{"formula": "alpha-alumina", "sg": "R-3c", "case": "Cu at an interstitial site, in the most stable geometry along its diffusion pathway", "xc": "PBEsol", "remark": "not checked against measurements", "relaxation volume (charge +1, Fermi level at the valence band top) [Å³]": 10.8, "relaxation volume (charge +1, Fermi level at the conduction band bottom) [Å³]": 19.0}
{"formula": "gaseous ZnH(NHtBu)", "case": "name: (tert-butylamido)hydridozinc", "xc": "ωB97X-D3(BJ)", "Zn-H distance (center to ligand) [Å]": 1.525, "Zn-N distance [Å]": 1.814, "H-Zn-N angle [degrees]": 179}
{"formula": "gaseous Cu(acac)(SMe2)⁺", "case": "doublet, cation of: (acetylacetonato)(dimethyl sulfide)copper", "xc": "ωB97X-D3(BJ)", "Hirshfeld charge on the Cu atom [e]": 0.65, "Hirshfeld charge on the acetylacetonato ligand [e]": -0.04, "Hirshfeld charge on the dimethyl sulfide ligand [e]": 0.38, "Hirshfeld spin population on the Cu atom": 0.62, "Hirshfeld spin population on the acetylacetonato ligand": 0.32, "Hirshfeld spin population on the dimethyl sulfide ligand": 0.06}
{"formula": "the gas-phase reaction ZrEt(NMe2)3 → ZrH(NMe2)3 + C2H4", "xc": "PBE0-D3(BJ)", "magnitude of the transition state's imaginary frequency [cm-1]": 268, "C-H distance in the transition state (breaking bond) [Å]": 1.830, "Zr-C distance in the transition state (breaking bond) [Å]": 2.609, "Zr-H distance in the transition state (forming bond) [Å]": 1.915}
{"formula": "aluminum substituted for silicon at the (112)[1-10] symmetrical tilt grain boundary in C11b-structured MoSi2", "case": "A = 0.82 nm² per solute", "xc": "PBEsol", "remark": "not checked against measurements", "segregation energy from a substitutional site in bulk MoSi2 (negative if bound) (most stable site) [eV]": -0.10}
{"formula": "H-terminated Si(110)", "case": "neutral Al atom on Si's site, A_cell = 1.25 nm²", "xc": "r²SCAN+rVV10", "remark": "its k-points omit Γ, so the gap may be too wide", "computed gap of the thin slab with its surface states (with Al in the top atomic layer) [eV]": 0.07, "computed gap of the thin slab with its surface states (with Al in the second atomic layer) [eV]": 0.07, "computed gap of the thin slab with its surface states (with Al in the third atomic layer) [eV]": 0.06, "computed gap of the thin slab with its surface states (with Al in the fourth atomic layer) [eV]": 0.06, "computed gap of the thin slab with its surface states (with Al in the sixth atomic layer) [eV]": 0.06, "computed gap of the thin slab with its surface states (with Al in the top atomic layer, without that site's H) [eV]": 1.45}
{"formula": "oxygen vacancy near the a-Al2O3/β-Ga2O3(-201) interface", "case": "site in the amorphous Al2O3 film, 0.7 Å off interface 2, bonds to 2 aluminum and 2 gallium", "xc": "HSE06", "remark": "one site in one model", "net spin moment (charge state +2) [μB]": 0.00, "shortest distance across the vacancy, Ga-Ga (charge state +2) [Å]": 3.19}
{"formula": "N on O's site with added H near the interface of amorphous HfO2 on amorphous InGaZn4O7", "case": "0.5 Å into the amorphous InGaZn4O7 from interface 1", "xc": "HISS", "remark": "one site in one model; the passivant doesn't stay bonded at the defect; its depth differs with its charge; the same calculation in HSE06 missed its lab check", "transition level above valence band of amorphous InGaZn4O7 (+3/+2) [eV]": 2.28, "transition level above valence band of amorphous InGaZn4O7 (+3/0) [eV]": 2.22, "transition level above valence band of amorphous InGaZn4O7 (+2/0) [eV]": 2.19}
{"formula": "V_O in amorphous In-Ga-Zn-O (In:Ga:Zn = 1:1:2 at. ratio)", "case": "mean over samples, Fermi level at the conduction band minimum, against ½O2", "xc": "DD-PBE0", "remark": "a learned potential made the glass; not checked against measurements", "formation energy at the most stable site (charge +2) [eV]": 3.27, "formation energy at the most stable site (charge 0) [eV]": 2.52}
{"formula": "F-covered amorphous HfO2 (6.7 F atoms/nm²)", "case": "reaction Hf* + F* + Al(CH3)3(g) → Hf(CH3)* + AlF(CH3)2(g) at a top Hf atom (originally bonded to 5 F and 1 O), 1.19 nm² slab cell", "xc": "RPBE//r²SCAN+rVV10", "remark": "not checked against measurements; one patch of a glass that a learned potential made; the surface is metastable, as it has a lower form", "reaction energy of the ligand's uptake [eV]": 0.27}
{"formula": "clean W(110) vs. a-Si3N4 bearing 4.3 NH2/nm² and 4.3 NH/nm²", "case": "initial uptake of methoxo(methyl)bis(methylcyclopentadienyl)hafnium after the inhibitor (dimethylamino)trimethylsilane (100 Pa; a layer with a one-molecule gap in each cell wherever it stays), precursor supplied at 10 Pa", "xc": "transition-state theory on optB88-vdW//r²SCAN+rVV10 (no better than guessing on published processes)", "remark": "r2SCAN+rVV10 missed its lab check on sticking probabilities; first steps on ideal surfaces, not a film's selectivity; one patch of a glass that a learned potential made; the limits are for a further step that takes 1 s or no time; the slab has a lower form; this approach missed its lab check on selectivity; uptake on W(110) is rough", "lower limit of log10 of the uptake rate on W(110) over that on Si3N4 (150 °C)": 5.5, "lower limit of log10 of the uptake rate on W(110) over that on Si3N4 (250 °C)": 2.2, "lower limit of log10 of the uptake rate on W(110) over that on Si3N4 (350 °C)": -0.1, "upper limit of log10 of the uptake rate on W(110) over that on Si3N4 (150 °C)": 6.7, "upper limit of log10 of the uptake rate on W(110) over that on Si3N4 (250 °C)": 7.1, "upper limit of log10 of the uptake rate on W(110) over that on Si3N4 (350 °C)": 7.4}
{"formula": "gaseous SiFClBr2", "case": "name: dibromochlorofluorosilane", "xc": "binary-encounter-Bethe (BEB) theory on Hartree-Fock orbitals with an ωB97M-V threshold", "remark": "not checked against measurements", "peak total electron-impact ionization cross section [Å²]": 13.2, "electron energy at the peak of the ionization cross section [eV]": 72}
{"formula": "B2 osmium monosilicide", "case": "crystal structure from r2SCAN", "xc": "PBEsol + Boltzmann transport with a constant mean free path", "remark": "not checked against measurements", "transverse orbital magnetoresistance Δρ/ρ (averaged over three axes, with field times mean free path at 100 T nm) [%]": 2.5, "transverse orbital magnetoresistance Δρ/ρ (averaged over three axes, with field times mean free path at 1000 T nm) [%]": 53, "longitudinal orbital magnetoresistance Δρ/ρ (averaged over three axes, with field times mean free path at 100 T nm) [%]": 1.4, "longitudinal orbital magnetoresistance Δρ/ρ (averaged over three axes, with field times mean free path at 1000 T nm) [%]": 20}
{"formula": "Au2PbP2", "sg": "Cmcm", "case": "r2SCAN structure, axes a < c < b", "xc": "r²SCAN + Boltzmann transport with a constant relaxation time", "remark": "this method missed its lab check on Hall coefficients for a constant mean free path", "ordinary weak-field Hall coefficient at 295 K (negative if electron-like) (field along a) [×10⁻¹⁰ m³/C]": 3.82, "ordinary weak-field Hall coefficient at 295 K (negative if electron-like) (field along b) [×10⁻¹⁰ m³/C]": -1.52, "ordinary weak-field Hall coefficient at 295 K (negative if electron-like) (field along c) [×10⁻¹⁰ m³/C]": 0.221, "ordinary weak-field Hall coefficient at 295 K (negative if electron-like) (averaged over directions) [×10⁻¹⁰ m³/C]": 0.840}
{"formula": "perovskite SrHfO3 with 1 La for Sr and 1 N for O in 8 formula units", "case": "lowest arrangement found, stress-free, space group Pm, pseudocubic axes a ≤ b ≤ c", "xc": "r²SCAN+rVV10", "remark": "this method missed its lab check", "soft-mode frequency along a [cm-1]": 216, "soft-mode frequency along b [cm-1]": 216, "soft-mode frequency along c [cm-1]": 133, "soft-mode share of the ionic permittivity along a": 0.17, "soft-mode share of the ionic permittivity along b": 0.16, "soft-mode share of the ionic permittivity along c": 0.19}
{"formula": "reaction Ir(MeCp)(cod)* → Ir(MeCp)* + cod* on Ir(111)", "case": "cod: 1,5-cyclooctadiene", "xc": "optB88-vdW//rev-vdW-DF2", "remark": "the same calculation in rev-vdW-DF2 missed its lab check; DFT didn't follow the whole path", "activation barrier from the adsorbed reactant [eV]": 1.69, "energy of the transition state relative to the gas-phase reactant [eV]": 0.32}